## diamond (carbon), nearest-neighbor Mg_C–B_C pair, charge state 0, Cs symmetry, close to C3v
r2SCAN results
mean distance from B to 3 C neighbours (for the defect's B): 1.514 Å
net spin moment: 1 μB